Relaxed structures from a DFT study of these cases:
- C on O's site with added H near the interface of amorphous HfO2 on amorphous InGaZnO4
- C on O's site near the interface of amorphous HfO2 on amorphous InGaZnO4

They can include metastable forms and reference structures, such as a clean host or a free molecule. Learned potentials proposed many of the starting structures, and made any amorphous part.

A periodic cell (CGa20HHf40In20O159Zn20, charge +5), relaxed in r2SCAN:
261
Lattice="11 0 0 0 11 0 0 0 26.3517" pbc="T T T"
Zn 6.827 5.23 0.054
In 1.917 9.359 0.104
O 6.064 8.334 0.267
O 5.322 10.978 0.433
O 4.707 4.782 0.677
Ga 0.806 4.358 0.844
O 3.525 8.058 0.775
O 10.402 5.593 0.969
In 8.888 2.705 1.062
Zn 5.051 2.808 1.127
O 0.644 7.892 1.06
In 9.752 10.549 1.25
Zn 7.429 7.9 1.534
O 7.758 9.919 1.48
Zn 6.818 0.742 1.652
In 4.853 9.485 1.767
O 7.217 5.744 1.901
In 4.011 6.311 1.936
O 0.799 10.341 1.908
In 1.796 1.22 1.961
O 2.05 5.49 2.004
O 6.828 2.704 2.091
O 0.938 3.133 2.312
Ga 9.087 5.69 2.345
O 9.124 7.576 2.277
O 3.65 2.188 2.353
Ga 0.952 6.891 2.543
O 9.295 1.111 2.714
O 9.213 3.904 2.876
Zn 2.797 3.842 3.036
Zn 6.359 4.377 3.045
O 5.908 0.012 3.185
O 4.901 7.827 3.244
O 3.357 10.216 3.161
O 4.524 4.884 3.542
O 1.977 7.979 3.626
Zn 4.269 0.925 3.743
O 10.696 6.111 3.732
Ga 1.343 9.849 3.672
Zn 8.205 2.45 3.941
O 1.257 0.816 4.103
In 0.078 4.03 4.087
In 9.356 7.745 4.405
Ga 3.518 8.742 4.448
O 10.601 9.447 4.502
O 7.557 8.82 4.613
Ga 6.935 10.5 4.595
In 10.194 0.543 4.704
O 7.91 6.07 4.723
O 6.732 3.385 4.921
O 2.019 4.21 4.908
In 6.158 7.33 4.904
O 10.031 2.625 5.207
O 8.113 0.728 5.37
O 3.86 2.051 5.367
In 4.098 4.259 5.521
O 2.211 9.745 5.462
O 5.584 10.9 5.786
O 4.52 8.28 5.925
Zn 5.676 1.88 5.978
Ga 7.305 4.815 5.957
C 1.385 7.297 6.059
In 2.242 0.786 6.172
O 5.628 5.652 6.16
O 2.295 6.686 6.341
Zn 0.497 9.229 6.433
O 9.638 7.536 6.628
O 0.172 0.196 6.703
O 10.841 4.62 6.843
Ga 10.476 2.733 6.996
Zn 1.744 4.338 7.01
H 9.068 8.243 6.992
Ga 5.168 9.758 7.184
Ga 7.789 0.719 7.333
O 1.297 2.428 7.432
O 3.545 4.517 7.523
O 6.564 2.244 7.591
O 8.163 4.901 7.588
Ga 9.738 5.891 7.551
Zn 4.997 6.833 7.603
O 6.344 8.24 7.596
O 8.829 10.159 7.7
O 3.532 10.631 7.725
O 9.186 1.96 8.031
O 0.94 8.873 8.361
O 6.376 10.78 8.386
In 10.405 0.023 8.791
In 7.592 9.068 9.033
Ga 2.456 9.855 9.02
In 7.611 3.352 9.053
Zn 5.285 1.26 9.168
Zn 1.946 2.095 9.222
O 10.489 6.26 9.181
O 4.474 6.41 9.337
Ga 4.078 4.471 9.38
O 3.833 2.595 9.547
O 1.373 0.202 9.666
Ga 0.048 7.989 9.735
O 5.965 4.459 10.124
O 3.485 8.755 10.062
O 9.519 8.984 10.116
O 2.479 5.139 10.324
O 6.778 1.876 10.4
O 9.801 0.905 10.584
Ga 3.01 6.951 10.606
O 4.478 0.292 10.695
Ga 9.645 5.474 10.678
O 8.273 6.672 10.717
O 6.38 8.722 10.706
O 8.739 3.859 10.762
In 6.189 6.522 10.845
O 1.43 2.417 11.077
O 1.284 7.69 11.058
Ga 4.77 9.572 11.154
In 7.97 0.544 11.409
Zn 0.497 0.547 11.602
In 3.455 1.751 11.658
Zn 6.581 3.297 11.786
Ga 1.672 4.155 11.751
O 10.909 4.917 11.871
O 4.366 6.694 11.981
In 8.735 8.276 12.148
O 3.493 3.711 12.351
In 9.661 3.068 12.535
O 0.156 9.842 12.548
Ga 0.932 8.218 12.936
O 4.55 9.543 12.946
O 8.133 10.139 12.859
O 7.685 1.965 12.996
Ga 4.36 5.15 12.975
O 7.078 7.224 13.021
O 6.113 4.483 13.223
O 10.281 7.283 13.219
O 2.565 0.86 13.308
O 10.65 1.462 13.274
O 1.898 6.605 13.472
O 1.123 3.795 13.639
Zn 5.648 8.206 13.688
Zn 7.72 5.683 13.882
Zn 9.98 10.613 13.85
O 9.277 4.501 14.021
Hf 0.172 5.585 14.138
Zn 3.241 10.211 14.193
Hf 1.339 1.959 14.507
O 1.8 8.802 14.686
Hf 7.23 1.064 14.824
O 4.165 5.478 14.787
O 5.492 2.267 15.2
Hf 2.899 7.098 15.291
O 4.704 8.136 15.353
O 8.814 10.93 15.375
Hf 5.574 4.243 15.506
O 0.548 0.266 15.563
O 8.265 2.401 15.849
O 7.25 5.255 15.753
O 5.934 10.822 15.805
O 2.752 2.517 15.883
O 10.983 2.766 15.939
O 1.573 5.61 15.86
O 10.129 5.989 15.885
O 3.228 10.644 16.099
Hf 9.121 4.267 16.287
Hf 9.898 1.136 16.601
Hf 4.355 1.211 16.618
Hf 1.226 9.713 16.729
O 7.436 8.095 16.91
Hf 5.735 9.046 16.864
O 2.32 7.838 17.14
O 10.713 8.25 17.145
O 5.291 4.341 17.423
Hf 1.654 3.35 17.485
Hf 0.515 6.402 17.47
O 10.78 4.341 17.67
O 10.335 10.603 17.877
O 8.225 4.653 18.031
O 5.002 7.428 17.975
O 5.743 1.5 18.086
Hf 6.654 6.118 18.213
Hf 8.953 8.786 18.151
O 9.255 2.029 18.337
O 3.353 2.278 18.298
O 2.109 10.273 18.386
O 2.01 5.132 18.574
O 4.962 9.971 18.571
O 7.841 10.423 18.614
O 0.904 2.002 18.69
Hf 3.434 8.5 19.036
Hf 5.107 3.236 19.195
O 8.019 7.22 19.22
Hf 9.743 3.843 19.375
O 10.522 6.086 19.361
Hf 9.539 0.495 19.674
Hf 2.393 0.872 19.698
O 1.576 7.753 19.712
Hf 6.197 0.29 19.773
O 5.774 5.305 19.783
O 9.903 8.793 19.994
O 6.735 2.542 20.215
O 4.426 1.309 20.422
Hf 1.333 5.755 20.417
O 0.36 0.177 20.634
O 8.553 4.855 20.618
O 2.848 9.956 20.649
O 4.167 7.613 20.66
O 9.538 2.269 20.847
O 3.989 3.895 20.775
O 0.343 4.043 20.81
Hf 9.215 6.782 20.907
O 8.004 0.163 20.978
Hf 0.684 9.116 21.06
O 2.118 1.993 21.426
O 5.846 9.955 21.473
Hf 4.6 5.758 21.578
Hf 7.46 3.58 21.779
O 0.12 6.992 21.822
Hf 0.241 2.285 21.953
O 7.828 7.822 21.958
O 2.493 5.93 22.056
Hf 4.003 9.35 22.244
Hf 3.977 2.375 22.282
O 6.429 5.273 22.373
Hf 7.708 9.788 22.415
O 10.022 9.473 22.508
O 1.986 8.697 22.658
O 6.038 2.449 22.86
O 3.923 0.295 22.969
O 8.926 5.626 22.981
O 4.773 7.55 23.111
O 4.105 4.307 23.195
O 8.558 2.95 23.394
O 0.472 0.83 23.507
Hf 1.497 6.941 23.504
Hf 7.282 6.684 23.634
O 0.228 3.387 23.669
O 8.456 10.951 24.019
O 6.966 8.687 24.18
O 3.008 2.25 24.269
Hf 10.37 10.292 24.271
O 6.104 0.246 24.454
Hf 9.597 4.473 24.481
Hf 7.114 2.034 24.578
O 0.078 6.01 24.699
O 2.993 6.318 24.908
O 0.612 8.6 24.903
O 3.703 9.48 24.86
Hf 4.147 0.549 24.98
O 5.8 5.982 24.963
Hf 1.006 2.022 25.106
Hf 3.813 4.241 25.109
Hf 4.569 7.62 25.145
O 8.501 6.378 25.399
O 5.235 2.584 25.54
O 7.94 3.738 25.734
Hf 7.202 10.023 25.71
O 9.269 9.188 25.856
O 10.817 0.513 25.992
Hf 10.255 7.32 26.027
O 2.076 3.685 26.059
O 10.552 3.205 26.175
O 2.423 0.553 26.311
O 7.942 1.068 26.335

A periodic cell (CGa20HHf40In20O159Zn20, charge +7), relaxed in r2SCAN:
261
Lattice="11 0 0 0 11 0 0 0 26.3517" pbc="T T T"
O 7.878 1.1 0.062
In 1.771 9.453 0.127
O 6.033 8.47 0.158
O 5.282 0.117 0.442
Ga 0.932 4.498 0.605
O 3.42 8.268 0.644
In 9.541 2.244 0.744
O 10.426 5.788 0.842
Zn 5.246 2.067 0.961
O 0.205 8.144 1.069
O 4.327 4.904 1.546
O 7.701 9.805 1.569
O 7.245 5.625 1.651
Zn 7.032 7.7 1.69
In 1.961 1.156 1.801
In 4.843 9.617 1.788
In 9.772 9.772 1.754
O 0.794 10.425 1.777
O 0.98 3.03 1.918
Zn 7.232 0.656 2.013
O 1.765 5.554 1.958
Ga 9.039 5.616 2.108
In 3.557 6.736 2.104
O 3.767 2.122 2.238
Ga 0.526 6.883 2.345
O 6.574 2.537 2.409
O 8.853 7.525 2.42
O 9.36 3.79 2.462
Zn 5.953 4.384 2.452
Zn 3.013 3.858 2.581
O 9.251 1.032 2.655
O 3.209 10.489 2.763
O 5.261 7.773 2.864
O 1.896 7.885 3.211
O 5.889 10.848 3.35
Zn 8.167 2.614 3.486
Ga 1.589 9.88 3.543
In 0.177 3.963 3.634
Zn 4.26 0.911 3.746
O 10.451 5.999 3.658
O 10.482 9.467 3.905
O 1.205 0.788 3.971
O 5.629 4.934 4.32
O 2.14 3.794 4.425
In 9.358 7.8 4.469
In 10.22 0.497 4.601
Ga 6.895 10.166 4.692
In 5.675 7.077 4.814
O 7.386 8.405 4.837
O 3.539 6.3 4.893
Ga 2.366 7.622 5.022
O 8.278 0.281 5.298
O 10.65 2.761 5.278
O 7.979 3.215 5.307
O 2.316 9.398 5.27
O 3.751 1.757 5.39
In 1.694 1.923 5.731
Ga 6.617 4.299 5.706
In 3.566 4.391 5.804
O 0.62 7.322 5.751
O 5.944 10.721 6.218
O 6.937 5.969 6.414
Ga 9.377 3.13 6.523
O 9.667 6.847 6.545
O 0.389 0.429 6.603
Zn 5.139 1.56 6.604
C 10.983 6.675 6.633
O 4.847 7.996 6.554
O 5.278 3.572 6.77
Zn 1.493 9.833 6.922
Ga 7.736 0.435 7.094
Ga 4.844 9.644 7.277
O 2.078 3.311 7.401
O 0.497 5.925 7.497
O 9.157 1.733 7.695
Ga 8.302 6.061 7.706
O 8.891 4.341 7.844
Zn 5.408 6.661 7.79
O 3.226 10.366 7.763
O 6.575 1.628 7.938
O 3.963 5.385 7.976
O 8.583 10.116 8.028
O 0.335 9.14 8.395
In 10.427 0.129 8.532
Zn 2.08 5.017 8.454
Ga 4.898 3.884 8.66
H 10.617 6.162 8.797
O 7.119 6.982 8.808
O 5.737 9.91 8.862
Zn 2.107 2.158 8.979
In 7.996 2.821 9.208
Zn 5.495 0.794 9.431
O 4.106 2.368 9.35
O 9.93 6.564 9.39
In 7.511 8.98 9.376
Ga 2.77 10.128 9.536
O 1.407 0.363 9.587
O 6.376 4.391 9.588
Ga 10.718 8.362 9.914
O 3.41 8.503 10.155
O 2.05 5.432 10.287
O 9.793 1.067 10.359
O 6.816 1.615 10.65
O 9.197 9.124 10.681
O 4.099 10.968 10.693
In 6.441 6.242 10.839
O 1.593 2.542 10.871
O 8.786 3.79 10.907
Ga 9.593 5.475 10.918
Ga 2.637 7.008 11.104
O 1.009 7.982 11.093
O 6.442 8.467 11.12
Ga 4.775 9.211 11.255
Zn 0.523 0.793 11.419
In 3.561 1.828 11.506
O 4.449 6.508 11.502
In 8.305 0.395 11.563
Ga 1.731 4.207 11.702
O 8.329 6.485 11.687
Zn 6.87 3.162 11.875
O 10.974 4.966 11.964
O 3.613 3.799 12.104
O 0.2 10.101 12.496
O 6.293 4.788 12.606
In 9.796 3.149 12.729
In 8.703 8.404 12.694
Ga 4.472 5.221 12.802
O 8.007 2.008 13.038
Ga 0.98 8.476 12.962
O 4.397 9.251 13.026
O 2.173 6.831 13.083
O 0.07 1.664 13.22
O 7.737 10.336 13.186
O 2.962 1.049 13.312
O 10.478 7.509 13.477
O 1.425 3.982 13.622
Zn 7.653 5.744 13.803
O 9.407 4.676 14.04
O 7.397 7.596 14.006
Zn 5.918 8.672 13.996
Hf 0.267 5.74 14.121
Zn 10.552 10.865 14.07
Zn 3.356 10.355 14.193
Hf 1.775 2.199 14.488
O 4.334 5.603 14.583
O 1.899 8.904 14.635
Hf 7.531 0.94 14.796
O 5.819 2.248 15.208
Hf 3.139 7.317 15.166
O 9.167 10.962 15.402
O 0.832 0.326 15.511
O 7.131 4.909 15.533
Hf 5.299 4.151 15.646
O 1.708 5.9 15.638
O 4.861 8.273 15.595
O 8.723 2.417 15.727
O 3.287 2.882 15.831
O 6.164 10.757 15.779
O 10.237 5.986 15.913
O 0.56 2.753 15.991
O 3.314 10.82 16.06
Hf 9.01 4.387 16.196
Hf 4.666 1.145 16.612
Hf 10.226 1.273 16.629
Hf 1.357 9.727 16.727
O 7.632 7.755 16.998
O 2.523 7.909 17.081
O 10.88 8.241 17.113
Hf 6.112 9.075 17.076
Hf 0.653 6.388 17.378
Hf 1.861 3.325 17.533
O 5.316 4.483 17.538
O 10.886 4.295 17.639
O 10.464 10.597 17.793
O 8.257 4.68 18.009
O 6.02 1.574 18.056
O 5.237 7.543 18.173
Hf 9.116 8.679 18.15
O 9.36 1.941 18.33
O 3.539 2.209 18.252
Hf 6.802 6.169 18.341
O 7.646 10.084 18.321
O 2.211 10.239 18.397
O 2.137 5.173 18.483
O 4.964 10.153 18.474
O 1.056 1.904 18.628
Hf 3.578 8.557 19.022
Hf 5.274 3.233 19.219
Hf 9.853 3.759 19.301
O 10.658 6.207 19.308
O 8.179 7.241 19.362
Hf 6.382 0.303 19.699
Hf 9.895 0.405 19.655
Hf 2.642 0.828 19.669
O 1.76 7.792 19.704
O 6.005 5.271 19.942
O 10.084 9.056 19.941
O 6.916 2.558 20.209
Hf 1.443 5.791 20.338
O 4.649 1.344 20.374
O 8.759 4.806 20.61
O 3.065 9.96 20.631
O 8.205 0.087 20.711
O 0.657 0.193 20.665
O 9.817 2.168 20.749
O 0.489 4.052 20.658
O 4.322 7.663 20.728
O 4.135 3.913 20.76
Hf 9.358 6.723 20.965
Hf 0.894 9.133 21.044
O 2.342 2.042 21.315
O 6.042 10.012 21.439
Hf 4.705 5.783 21.597
Hf 7.482 3.705 21.735
Hf 0.472 2.277 21.835
O 0.251 7.079 21.766
O 7.992 7.908 21.928
O 2.589 5.952 22.001
Hf 4.237 9.321 22.232
Hf 4.148 2.389 22.26
Hf 7.939 9.893 22.358
O 6.496 5.312 22.494
O 10.103 9.635 22.549
O 2.168 8.699 22.626
O 4.065 0.321 22.813
O 6.165 2.494 22.864
O 9.002 5.777 22.91
O 8.703 3.015 23.193
O 4.175 4.348 23.186
O 5.135 7.471 23.165
O 0.682 0.897 23.451
O 0.447 3.474 23.479
Hf 7.308 6.878 23.541
Hf 1.619 6.974 23.452
O 8.555 0.251 23.939
O 7.22 8.885 24.116
O 3.279 2.232 24.249
Hf 9.775 4.443 24.251
Hf 10.426 10.529 24.31
O 6.174 0.349 24.511
Hf 7.314 2.059 24.517
O 3.942 9.434 24.516
O 0.12 6.103 24.584
Hf 4.194 0.415 24.825
O 0.633 8.733 24.846
O 3.022 6.415 24.874
Hf 1.252 2.168 24.972
Hf 4.106 4.336 25.096
Hf 4.602 7.645 25.183
O 5.64 5.849 25.261
O 8.422 6.526 25.306
O 5.578 2.966 25.636
O 8.307 3.657 25.592
Hf 10.176 7.417 25.781
Hf 7.264 10.101 25.779
O 10.831 0.922 25.913
O 10.798 3.473 25.892
O 2.321 3.815 25.95
O 9.313 9.383 25.862
O 2.444 0.498 26.081
Zn 7.142 5.069 26.144

A periodic cell (CGa20HHf40In20O159Zn20, charge +7), relaxed in r2SCAN:
261
Lattice="11 0 0 0 11 0 0 0 26.3517" pbc="T T T"
O 7.885 1.12 0.06
In 1.792 9.468 0.144
O 6.047 8.495 0.153
O 5.295 0.146 0.443
Ga 0.948 4.538 0.619
In 9.536 2.281 0.741
O 3.429 8.267 0.685
O 10.433 5.826 0.857
Zn 5.262 2.103 0.962
O 0.19 8.191 1.082
O 4.346 4.946 1.635
O 7.722 9.827 1.577
O 7.244 5.631 1.658
Zn 7.045 7.717 1.684
In 1.977 1.192 1.799
In 4.861 9.641 1.784
In 9.789 9.824 1.756
O 0.808 10.468 1.791
Zn 7.245 0.687 2.004
O 1.021 3.085 1.962
O 1.775 5.612 1.955
Ga 9.038 5.639 2.107
O 3.784 2.156 2.236
In 3.579 6.77 2.222
O 6.606 2.576 2.392
Ga 0.534 6.93 2.355
O 8.848 7.52 2.447
O 9.393 3.838 2.495
Zn 5.965 4.409 2.515
Zn 2.995 3.881 2.564
O 9.267 1.07 2.652
O 3.226 10.531 2.741
O 5.33 7.825 2.874
O 1.871 7.947 3.238
O 5.904 10.897 3.338
Zn 8.178 2.655 3.493
Ga 1.619 9.915 3.541
Zn 4.269 0.943 3.741
In 0.2 4.03 3.674
O 10.519 6.068 3.718
O 10.493 9.501 3.927
O 1.236 0.813 4.017
O 5.686 4.929 4.426
O 2.172 3.855 4.466
In 9.365 7.83 4.476
In 10.234 0.54 4.597
O 3.59 6.371 4.683
Ga 6.909 10.211 4.672
In 5.75 7.117 4.825
O 7.414 8.464 4.856
Ga 2.413 7.664 5.04
O 2.435 9.453 5.237
O 8.296 0.299 5.311
O 10.668 2.773 5.285
O 8.018 3.217 5.314
O 3.784 1.82 5.378
In 3.76 4.459 5.644
In 1.715 2.011 5.748
Ga 6.753 4.367 5.834
O 0.793 7.438 5.996
O 5.94 10.707 6.204
O 7.037 6.072 6.44
O 9.745 6.881 6.493
O 4.795 7.95 6.549
Zn 5.175 1.578 6.577
Ga 9.41 3.14 6.55
C 0.049 6.572 6.572
O 0.363 0.44 6.652
O 5.357 3.583 6.798
Zn 1.621 10.031 6.827
Ga 7.754 0.415 7.103
O 0.429 5.542 7.148
Ga 4.868 9.605 7.259
O 1.977 3.157 7.511
H 10.462 8.784 7.642
O 9.136 1.746 7.728
O 8.713 4.325 7.787
O 3.869 5.351 7.821
Ga 8.454 6.146 7.826
Zn 5.42 6.597 7.771
O 3.256 10.321 7.808
O 6.562 1.57 7.942
O 8.608 10.09 8.04
Zn 1.941 4.954 8.346
O 0.127 9.031 8.303
In 10.399 0.206 8.589
Ga 4.765 3.876 8.636
O 7.052 6.971 8.837
O 5.74 9.892 8.847
Zn 2.07 2.036 9.028
In 7.844 2.872 9.163
O 9.778 6.545 9.274
Zn 5.471 0.758 9.437
O 4.082 2.312 9.36
In 7.482 8.957 9.4
O 1.369 0.197 9.59
O 6.234 4.388 9.591
Ga 2.828 10.083 9.589
Ga 10.572 8.143 9.914
O 2.09 5.356 10.205
O 3.441 8.451 10.169
O 9.825 1.044 10.439
O 6.781 1.595 10.655
O 9.174 9.113 10.692
Ga 9.557 5.451 10.78
In 6.422 6.211 10.843
O 4.112 10.916 10.751
O 1.597 2.433 10.906
O 8.716 3.771 10.851
Ga 2.61 6.946 11.044
O 1 7.985 10.97
O 6.449 8.456 11.171
Ga 4.763 9.131 11.336
Zn 0.545 0.721 11.47
In 3.597 1.806 11.536
O 4.434 6.493 11.503
In 8.276 0.387 11.57
Ga 1.705 4.161 11.638
O 8.315 6.408 11.709
Zn 6.848 3.135 11.889
O 10.94 4.918 11.85
O 3.581 3.786 12.089
O 0.247 10.072 12.52
In 9.793 3.129 12.64
O 6.257 4.749 12.622
In 8.651 8.367 12.679
Ga 4.441 5.203 12.799
Ga 0.98 8.428 12.91
O 8.002 1.997 13.036
O 2.134 6.814 13.006
O 4.363 9.175 13.095
O 0.035 1.644 13.246
O 7.721 10.321 13.196
O 2.961 1.036 13.335
O 10.461 7.476 13.404
O 1.386 3.972 13.57
Zn 7.673 5.702 13.754
O 9.422 4.623 14.012
O 7.388 7.553 14.023
Hf 0.244 5.718 14.078
Zn 5.919 8.642 14.056
Zn 10.551 10.821 14.082
Zn 3.317 10.339 14.209
Hf 1.74 2.202 14.469
O 4.312 5.595 14.579
O 1.879 8.871 14.63
Hf 7.525 0.927 14.796
O 5.803 2.238 15.199
Hf 3.134 7.32 15.169
O 9.159 10.941 15.403
O 0.831 0.311 15.519
O 7.139 4.891 15.507
Hf 5.306 4.151 15.632
O 1.689 5.904 15.596
O 4.859 8.249 15.642
O 8.701 2.393 15.74
O 3.263 2.871 15.824
O 6.157 10.747 15.786
O 10.225 5.974 15.877
O 0.543 2.744 15.986
O 3.313 10.791 16.08
Hf 9.008 4.369 16.175
Hf 4.653 1.142 16.607
Hf 10.217 1.257 16.623
Hf 1.358 9.715 16.735
O 7.632 7.758 17.009
O 2.516 7.89 17.082
O 10.872 8.229 17.11
Hf 6.112 9.078 17.101
Hf 0.642 6.372 17.346
Hf 1.858 3.315 17.523
O 5.327 4.483 17.527
O 10.887 4.297 17.626
O 10.46 10.589 17.8
O 8.265 4.683 17.995
O 6.011 1.57 18.05
O 3.538 2.208 18.248
O 5.245 7.542 18.203
Hf 9.12 8.681 18.157
O 9.37 1.944 18.329
Hf 6.812 6.169 18.344
O 7.646 10.086 18.331
O 2.204 10.228 18.41
O 2.135 5.171 18.464
O 4.963 10.153 18.496
O 1.058 1.899 18.63
Hf 3.585 8.558 19.038
Hf 5.275 3.234 19.211
Hf 9.857 3.768 19.295
O 10.666 6.21 19.302
O 8.185 7.242 19.367
Hf 6.386 0.311 19.704
Hf 9.904 0.416 19.658
Hf 2.643 0.828 19.672
O 1.774 7.797 19.72
O 6.022 5.261 19.949
O 10.09 9.05 19.952
O 6.918 2.562 20.202
Hf 1.45 5.796 20.321
O 4.649 1.352 20.377
O 8.771 4.815 20.612
O 3.072 9.966 20.643
O 8.214 0.098 20.71
O 0.662 0.198 20.672
O 0.496 4.058 20.654
O 4.334 7.673 20.748
O 9.824 2.178 20.75
O 4.136 3.922 20.753
Hf 9.367 6.737 20.968
Hf 0.903 9.139 21.051
O 2.344 2.048 21.316
O 6.049 10.029 21.45
Hf 4.709 5.788 21.597
Hf 7.474 3.726 21.724
Hf 0.475 2.294 21.838
O 0.258 7.087 21.767
O 7.997 7.924 21.926
O 2.592 5.957 21.994
Hf 4.245 9.331 22.246
Hf 4.15 2.396 22.256
Hf 7.953 9.91 22.36
O 6.499 5.333 22.502
O 2.177 8.706 22.637
O 10.115 9.648 22.56
O 4.067 0.33 22.824
O 6.167 2.506 22.858
O 9.009 5.802 22.914
O 8.697 3.05 23.191
O 4.177 4.358 23.177
O 5.143 7.495 23.192
Hf 1.624 6.977 23.446
O 0.692 0.919 23.46
O 0.445 3.494 23.487
Hf 7.314 6.903 23.546
O 8.568 0.281 23.934
O 7.247 8.909 24.116
O 3.284 2.252 24.252
Hf 9.777 4.47 24.256
Hf 10.437 10.55 24.316
O 6.181 0.365 24.508
Hf 7.32 2.075 24.509
O 3.937 9.449 24.547
O 0.123 6.125 24.593
Hf 4.199 0.432 24.834
O 3.022 6.415 24.87
O 0.643 8.759 24.862
Hf 1.257 2.194 24.981
Hf 4.107 4.35 25.085
Hf 4.593 7.652 25.21
O 5.63 5.858 25.283
O 8.425 6.542 25.314
O 5.589 2.991 25.631
O 8.32 3.67 25.602
Hf 10.18 7.444 25.787
Hf 7.274 10.122 25.779
O 10.832 0.957 25.922
O 10.815 3.51 25.912
O 9.319 9.412 25.863
O 2.338 3.827 25.975
O 2.447 0.521 26.087
Zn 7.134 5.071 26.153
